DFT results

- gas-phase reaction Zn(tfac)2 → Zn(tfac) + tfac, tfac: trifluoroacetylacetonato: a collision-limit estimate on ωB97M-V//PBE0-D3(BJ) (remark: not checked against measurements) upper limit of log10 k∞ (k∞ in s⁻¹) at 200 °C -25.6, upper limit of log10 k∞ (k∞ in s⁻¹) at 300 °C -17.4, upper limit of log10 k∞ (k∞ in s⁻¹) at 400 °C -11.6
- bare Co(0001), ordered monolayer of the carboxylic acid C9H18O2 (R-COOH → RCOO* + ½ H2, R = octyl), 5.44 molecules per nm², 2 per cell: optB88-vdW on rev-vdW-DF2 geometries (remark: not checked against measurements) SAM formation energy per molecule vs the unfunctionalized surface and gas-phase precursor (negative if exothermic) -1.98 eV
- the reaction ring-C6* → chain-C6* on Ru(10-15), chain-C6: a chain of bare carbon atoms, ring-C6: a ring of bare carbon atoms: RPBE//rev-vdW-DF2 (remark: not checked against measurements) reaction energy with each species adsorbed separately -1.48 eV
- O vacancy near the interface of HfO$_{2}$/SiO$_{2}$ on the (110) surface of Si, 2.5 Å into the amorphous SiO2 from interface 1, the upper (110) face of Si against SiO2, at a site bonded to 2 Si: HSE (remark: one site in one model; one charge is only metastable; not converged with the cell's size; this method missed its lab check) +2/0 CTL with respect to the VBM of Si -0.33 eV, CTL (+2/0) depth below the Si CBM 1.45 eV, thermodynamic charge-state transition energy (+2/0) measured from the valence band top of amorphous SiO$_{2}$ 3.30 eV, separation between the amorphous SiO$_{2}$ conduction-band edge and the +2/0 trap level, E$_{C}$ − E$_{t}$ 4.17 eV, thermodynamic charge-state transition energy (+2/0) measured from the valence band top of amorphous HfO$_{2}$ 2.53 eV, separation between the amorphous HfO$_{2}$ conduction-band edge and the +2/0 trap level, E$_{C}$ − E$_{t}$ 3.03 eV
- isolated system of one neutral technetium atom and one neutral platinum atom, lowest electronic state found, head-on collision, by centre-of-mass energy: scalar-relativistic PBE0 (remark: not checked against measurements; lacks spin-orbit coupling, which matters here) classical turning point at 1 eV 1.814 Å, classical turning point at 3 eV 1.749 Å, classical turning point at 10 eV 1.605 Å, classical turning point at 30 eV 1.414 Å, classical turning point at 100 eV 1.181 Å
- YAl$_{3}$N$_{4}$ (Cm), Si interstitial defect, an ordered alloy: DD-RSH-CAM (remark: the guest may have taken a host atom's site; this charge state isn't settled) r$_{min}$(Si–N), charge state q = +4 1.70 Å, r$_{min}$(Si–N), charge state q = +3 1.70 Å
- the aqueous equilibrium [Ru(NH3)5(H2O)]²⁺ ⇌ [Ru(NH3)5(OH)]⁺ + H⁺: ωB97M-V/SMD//B3LYP-D4 with 12 explicit outer waters plus a DLPNO-CCSD(T) correction found without them (remark: the same calculation in ωB97M-V/SMD missed its lab check; the method's mean absolute error on like measurements is 1.9 log units) −log₁₀ K$_{a}$ (T = 25 °C) 9.6
- a free-standing (110) film of 6 cation layers cut from tetragonal (P42/nmc) HfO2, indexed on a 3.6 × 3.6 × 5.2 Å cell, with 1 HF taken up on each face per 26 Å² cell: HSE06 on r2SCAN+rVV10 geometries (remark: not checked against measurements; it may have no barrier to the lower form; sensitive to the arrangement of H; only metastable) magnitude of the vacuum-level step across the film 0.02 eV
- corundum (Al$_{2}$O$_{3}$), complex formed by a H interstitial defect and a H interstitial defect, charge 0, Ci symmetry, local vibrational mode: the 2nd highest of 5, mainly a rattling of the whole H2 molecule: r²SCAN deuterium isotope shift of the vibrational frequency in the harmonic approximation (both defect H atoms replaced by D) -327.1 cm-1, harmonic frequency ratio r = ω(H,H)/ω(D,D) for the doubly deuterated defect 1.347
- amorphous SiO$_{2}$ surface with an OH density of 4.1 nm⁻², reaction O-H* + Ru(acac)2(CO)2 → O-Ru(acac)(CO)2* + Hacac (Ru(acac)2(CO)2 = bis(acetylacetonato)dicarbonylruthenium) at a full inhibitor layer of acetic acid (bound by AcOH + OH* → C2H3O2* + H2O; 3.4 per nm²), less one molecule per cell,, 1.45 nm² cell, gas at 10 Pa: transition-state theory on r2SCAN+rVV10 (remark: not checked against measurements; one patch of a glass that a learned potential made; the slab has a lower form; with estimated vibrations) Arrhenius activation energy of the reaction from the adsorbed state at 250 °C 1.33 eV, log10(ν / s⁻¹) of the reaction out of the adsorbed state at 250 °C 11.3, log10 of the forward rate constant from the adsorbed state (s⁻¹) at 250 °C -1.5, decadic logarithm of the reverse reaction rate constant, k in s⁻¹, at 250 °C 5.9, k$_{B}$ T² d ln k$_{des}$/dT for the gaseous product at 250 °C 1.05 eV, log10 of the attempt frequency for desorption of the volatile product in s⁻¹ at 250 °C 18.9
- polar orthorhombic (Pca21) ZrO$_{2}$ with Ca on 3.12% of the cation sites and compensating vacancies on 1.56% of the O sites, stress-free, one quasi-random Zr31CaO63 cell, uniform polarization reversal with oxygen crossing the cation planes, through Pbcm: LDA (remark: the same calculation in r2SCAN+rVV10 missed its lab check; real films switch at far lower fields) intrinsic coercive field for forward switching, from the steepest slope of the energy path 15.4 MV/cm, intrinsic coercive field from max. dE/dP along the path, backward switching 15.4 MV/cm
- amorphous Si3N4 with 4.3 NH2 and 4.3 NH per nm², reaction Mo(cht)(CO)3 → Mo(cht)(CO)2* + CO (Mo(cht)(CO)3 = tricarbonyl(cycloheptatriene)molybdenum) at a full inhibitor layer of acetylacetone (enol) (bound by Hacac + NH2* → C5H7O2* + NH3; 3.4 per nm²), less one molecule per cell,, 1.16 nm² cell, gas at 10 Pa: transition-state theory on HSE06-D3(BJ)//r2SCAN+rVV10 (remark: not checked against measurements; from a constrained structure, not a true saddle; its edge-sharing tetrahedra may be unusually reactive; one patch of a glass that a learned potential made; the separated products may be too high; the slab has a lower form; with estimated vibrations) log10 of the net rate per site in s⁻¹ at 150 °C, ignoring competing reactions -31.0, log10 of the net rate per site in s⁻¹ at 250 °C, ignoring competing reactions -25.4, log10 of the net rate per site in s⁻¹ at 350 °C, ignoring competing reactions -21.6